DFT results

PdTiGe (space group Pnma), -1% biaxial strain parallel to (100) by vdW-DF3-opt1 → mean density of states in a window of roughly ±0.4 eV centred on EF 0.466 states/eV per atom
TaNbSe5 (space group C2/m) by PBEsol → mean density of states in a window of roughly ±0.4 eV centred on EF 0.590 states/eV per atom
Ni9Pd2Co (space group I4/mmm), I4/mmm ordering, 56% unlike pairs by PBEsol → mean density of states in a window of roughly ±0.4 eV centred on EF 1.431 states/eV per atom, spin polarisation in the vicinity of the Fermi level -63.71 %, maximum site-projected spin moment 1.796 μ_B, E − E(P4/mmm ordering) 3.989 meV per atom
sigma-AlTa2, under uniaxial strain of +0.5% in the [100] direction by r2SCAN → mean density of states in a window of roughly ±0.4 eV centred on EF 0.577 states/eV per atom, strain energy 0.366 meV per atom, longitudinal stress in uniaxial tension (+) or compression (−) 1.446 GPa
La4PdPt3Si4 (space group C2), +1% biaxial strain in the (001) plane by mBEEF → mean density of states in a window of roughly ±0.4 eV centred on EF 0.602 states/eV per atom
GaFe2AgTe4 (space group Aem2) by BEEF-vdW (remark: not the ground state) → mean density of states in a window of roughly ±0.4 eV centred on EF 0.838 states/eV per atom, spin polarisation in the vicinity of the Fermi level -44.48 %, maximum site-projected spin moment 2.852 μ_B
Ag2Sb2MnSe6 (space group C2/m) by LDA+SOC → mean density of states in a window of roughly ±0.4 eV centred on EF 0.394 states/eV per atom, maximum site-projected spin moment 3.646 μ_B, maximum absolute local orbital moment 0.037 μ_B
Fe8Co4GaGe3 (space group P-43m) by PBEsol → mean density of states in a window of roughly ±0.4 eV centred on EF 0.666 states/eV per atom, spin polarisation in the vicinity of the Fermi level 2.96 %, shear modulus (VRH average) 79.47 GPa, VRH Young's modulus 213.0 GPa, C11 265.3 GPa, C12 200.6 GPa
TaZrK2N6 (space group P4/mmm), P4/mmm ordering, 33% unlike pairs by PBEsol → mean density of states in a window of roughly ±0.4 eV centred on EF 1.002 states/eV per atom, E − E(Fm-3m ordering) 18.26 meV per atom
Zr8C4O (space group P-4m2), +1.5% biaxial strain in the (001) plane by WC → mean density of states in a window of roughly ±0.4 eV centred on EF 0.563 states/eV per atom
pyrochlore Lu2V2O7 (space group Fd-3m), at 4 GPa by PBEsol (remark: doubtful: the average over energy may be far from the value at the Fermi level itself, and can even change the other way) → mean density of states in a window of roughly ±0.4 eV centred on EF 0.476 states/eV per atom
Ga2Fe2O5 (space group P-3m1), ISPIN = 1 by r2SCAN → mean density of states in a window of roughly ±0.4 eV centred on EF 0.906 states/eV per atom
MoC (space group P63/mmc), on the lattice of MoN by PBEsol → mean density of states in a window of roughly ±0.4 eV centred on EF 0.336 states/eV per atom, shear modulus (VRH average) 253.6 GPa, VRH Young's modulus 637.3 GPa, polycrystalline Poisson's ratio ν (Hill average) 0.257, longitudinal wave velocity of the polycrystalline aggregate 9.215 km/s, isotropic aggregate VS 5.273 km/s; vs experiment: unstrained MoC (hexagonal): Poisson's ratio = 0.204
CuGeF6 (space group R-3) by BEEF-vdW (remark: doubtful: the average over energy may be far from the value at the Fermi level itself, and can even change the other way) → mean density of states in a window of roughly ±0.4 eV centred on EF 0.336 states/eV per atom
Sn7Ir3 (space group Im-3m) by PBEsol → mean density of states in a window of roughly ±0.4 eV centred on EF 0.286 states/eV per atom
Ta5B6 (space group Cmmm) by r²SCAN-L → mean density of states in a window of roughly ±0.4 eV centred on EF 0.255 states/eV per atom
Ni3PdZr2HfSb4 (space group Pm) by r2SCAN → mean density of states in a window of roughly ±0.4 eV centred on EF 0.444 states/eV per atom
ZnPdCoO4 (space group Imma) by PBEsol → mean density of states in a window of roughly ±0.4 eV centred on EF 0.397 states/eV per atom
Al7NiRh2Ru4 (space group C2/m), at p = 12 GPa by HSE06 → mean density of states in a window of roughly ±0.4 eV centred on EF 0.188 states/eV per atom
Co2MoTi3Si2Ge (space group Ima2) by r2SCAN → mean density of states in a window of roughly ±0.4 eV centred on EF 0.538 states/eV per atom, E − E(Pm ordering) 2.217 meV per atom
Ga3B4N4P3 (space group R3m), at p = 1.5 GPa by r²SCAN+rVV10 → mean density of states in a window of roughly ±0.4 eV centred on EF 0.089 states/eV per atom
Ga4AgCuNi6 (space group I4/mmm), (100) in-plane biaxial strain of +3%, no out-of-plane cell relaxation by PBEsol → mean density of states in a window of roughly ±0.4 eV centred on EF 0.538 states/eV per atom, strain energy 24.21 meV per atom, average of the two in-plane principal stresses (tension taken as positive) 9.882 GPa
CoRuZrGe (space group P4/nmm) by r2SCAN → mean density of states in a window of roughly ±0.4 eV centred on EF 0.510 states/eV per atom, E − E(F-43m ordering) 10.06 meV per atom
Ni7PdPtMn3 (space group Pmmm), at p = 6 GPa by LDA+SOC → mean density of states in a window of roughly ±0.4 eV centred on EF 1.183 states/eV per atom, maximum site-projected spin moment 3.001 μ_B, maximum absolute local orbital moment 0.034 μ_B
Nb4SiC3 MAX phase by TM → mean density of states in a window of roughly ±0.4 eV centred on EF 0.439 states/eV per atom
MnSe (space group P63/mmc), spins 90° spiral by LDA → mean density of states in a window of roughly ±0.4 eV centred on EF 0.939 states/eV per atom, maximum site-projected spin moment 2.878 μ_B, energy relative to the solution from a ferromagnetic initial guess -28.67 meV per Mn atom
Pd5Bi (space group Cmme), +2.25% uniaxial strain along [100] by HSE06 → mean density of states in a window of roughly ±0.4 eV centred on EF 0.409 states/eV per atom, strain energy 2.355 meV per atom, longitudinal stress in uniaxial tension (+) or compression (−) 1.988 GPa
WZnSe4 (space group Pnc2) by r2SCAN → mean density of states in a window of roughly ±0.4 eV centred on EF 0.365 states/eV per atom
Cu7Ni5 (space group P3m1), +1.2% biaxial strain parallel to (0001) by vdW-DF2 → mean density of states in a window of roughly ±0.4 eV centred on EF 0.954 states/eV per atom, maximum site-projected spin moment 0.407 μ_B
WTa3O8 (space group I4/mmm) by r2SCAN → mean density of states in a window of roughly ±0.4 eV centred on EF 1.034 states/eV per atom
TiNbAlC (space group P-6m2) by rSCAN → mean density of states in a window of roughly ±0.4 eV centred on EF 0.349 states/eV per atom
Al3Ni2Ru4Ti3 (space group P-3m1), P-3m1 ordering, 33% unlike pairs by PBEsol+SOC → mean density of states in a window of roughly ±0.4 eV centred on EF 0.447 states/eV per atom, maximum site-projected spin moment 0.173 μ_B, maximum absolute local orbital moment 0.008 μ_B